First-principles data

Calculations on SrPdGa3 (No. 107) with r²SCAN-L yield an enthalpy of formation of -0.6 eV/atom.